{"formula": "Sr2GdO4 (100) surface", "sg": "Pbam", "case": "9.2 Å thick film", "xc": "DFT (PBEsol)", "magnetic moment per atom [Bohr magnetons per atom]": 0.9}
{"formula": "Mn2CoNi", "sg": "I-4m2", "case": "(100) surface, 5.2 Å film", "xc": "r2SCAN meta-GGA", "magnetic moment per atom [Bohr magnetons per atom]": 2.7}
{"formula": "PdNiCu2 (10-10) surface", "sg": "R-3m", "case": "6.7 Å thick film", "xc": "r2SCAN meta-GGA", "magnetic moment per atom [Bohr magnetons per atom]": 0.2}
{"formula": "Pd8AgZn2", "case": "(010)-oriented film, ≈10-Å-thick layer with the outermost Pd substituted by Ni, indices in the ordered crystal's lattice basis", "xc": "r2SCAN meta-GGA", "magnetic moment per atom [Bohr magnetons per atom]": 0.2}
{"formula": "LaCo2AsN", "sg": "Cmcm", "case": "(100) surface, 5.6 Å film", "xc": "HSEsol", "magnetic moment per atom [Bohr magnetons per atom]": 0.8}
{"formula": "V2PdAu5", "sg": "I4/mmm", "xc": "DFT (PBEsol)", "magnetic moment per atom [Bohr magnetons per atom]": 0.8}
{"formula": "CuSO4 (copper sulfate)", "sg": "P-42c", "xc": "r2SCAN meta-GGA", "magnetic moment per atom [Bohr magnetons per atom]": 0.2}
{"formula": "MnPtNi4", "sg": "P2/m", "xc": "HSE06 hybrid DFT", "magnetic moment per atom [Bohr magnetons per atom]": 1.3}
{"formula": "HfTiV2O8", "case": "(100)-oriented film, ≈10-Å-thick layer with the outermost O substituted by Se, indices in the ordered crystal's lattice basis", "xc": "HSE06 hybrid DFT", "magnetic moment per atom [Bohr magnetons per atom]": 0.2}
{"formula": "ordered Zr0.5Ti0.5Mn2", "case": "(10-10)-oriented film, thickness ≈ 12 Å, Cr substituted for the outermost Mn", "xc": "DFT (PBEsol)", "magnetic moment per atom [Bohr magnetons per atom]": 0.1}
{"formula": "IrCoCuAl", "case": "(110)-oriented film, thickness ≈ 8 Å, Ni substituted for the outermost Al", "xc": "HSE03", "magnetic moment per atom [Bohr magnetons per atom]": 0.8}
{"formula": "FeCr2S4 (iron chromium sulfide)", "sg": "C2/m", "case": "(010) face, 4.7 Å thick film", "xc": "DFT (PBEsol)", "magnetic moment per atom [Bohr magnetons per atom]": 0.2}
{"formula": "Co3Al2Si (110) surface", "sg": "P4/mmm", "case": "5.9 Å thick film", "xc": "r2SCAN meta-GGA", "magnetic moment per atom [Bohr magnetons per atom]": 0.2}
{"formula": "MoMn2B4", "sg": "Immm", "xc": "DFT (PBEsol)", "magnetic moment per atom [Bohr magnetons per atom]": 0.5}
{"formula": "Rb2ReI6 (111) surface", "sg": "Fm-3m", "case": "13.0 Å thick film", "xc": "HSE06 hybrid DFT", "remark": "not the ground state", "magnetic moment per atom [Bohr magnetons per atom]": 0.3}
{"formula": "MnCo2Se6", "sg": "C2/m", "case": "nanosheet, 2 layers thick", "xc": "HISS", "remark": "doubtful: the cells may be in different spin or electronic states, so their differences needn't come from the stated change", "magnetic moment per atom [Bohr magnetons per atom]": 0.2}
{"formula": "SrMnPdAs2", "sg": "I-4m2", "case": "(100) surface, 8.3 Å film", "xc": "DFT (PBEsol)", "magnetic moment per atom [Bohr magnetons per atom]": 0.5}
{"formula": "Co2TeO3Cl2", "sg": "P2_1/m", "xc": "HISS", "magnetic moment per atom [Bohr magnetons per atom]": 0.8}
{"formula": "Fe2Pt2Ni3 (101) surface", "sg": "I4/mmm", "case": "7.8 Å thick film", "xc": "DFT (PBEsol)", "magnetic moment per atom [Bohr magnetons per atom]": 1.2}
{"formula": "MnFe2Ni (110) surface", "sg": "P4mm", "case": "5.2 Å thick film", "xc": "DFT (PBEsol)", "magnetic moment per atom [Bohr magnetons per atom]": 2.4}
{"formula": "RbNiInCl6 (11-20) surface", "sg": "P312", "case": "12.7 Å thick film", "xc": "HSE06 hybrid DFT", "magnetic moment per atom [Bohr magnetons per atom]": 0.2}
{"formula": "TiMnS4", "sg": "C2/m", "xc": "rVV10", "magnetic moment per atom [Bohr magnetons per atom]": 0.5}
{"formula": "Mn4GeS8", "sg": "F-43m", "xc": "r2SCAN meta-GGA", "magnetic moment per atom [Bohr magnetons per atom]": 1.2}
{"formula": "MnFePtNi3", "sg": "P4mm", "case": "(110) surface, 7.4 Å film", "xc": "vdW-DF-cx", "magnetic moment per atom [Bohr magnetons per atom]": 1.4}
{"formula": "LaNi9In2 (100) surface", "sg": "P4/mbm", "case": "12.3 Å thick film", "xc": "optPBE-vdW", "magnetic moment per atom [Bohr magnetons per atom]": 0.2}
{"formula": "Cu2FeAlO4 (10-10) surface", "sg": "P-3m1", "case": "4.9 Å thick film", "xc": "r2SCAN meta-GGA", "magnetic moment per atom [Bohr magnetons per atom]": 0.6}
{"formula": "D019 Fe3Ge (10-11) surface", "sg": "P6_3/mmc", "case": "9.0 Å thick film", "xc": "r2SCAN meta-GGA", "magnetic moment per atom [Bohr magnetons per atom]": 2.0}
{"formula": "CuNiV2O7", "sg": "Cc", "xc": "r2SCAN+rVV10", "magnetic moment per atom [Bohr magnetons per atom]": 0.3}
{"formula": "CeScSi", "sg": "I4/mmm", "xc": "WC", "magnetic moment per atom [Bohr magnetons per atom]": 0.3}
{"formula": "åkermanite-type Sr2CuSi2O7", "xc": "r2SCAN+D4", "magnetic moment per atom [Bohr magnetons per atom]": 0.1}
{"formula": "Fe8Si", "sg": "I4/mmm", "xc": "r2SCAN meta-GGA", "magnetic moment per atom [Bohr magnetons per atom]": 2.1}
{"formula": "RhNi3", "sg": "I4/mmm", "xc": "vdW-DF2", "magnetic moment per atom [Bohr magnetons per atom]": 0.6}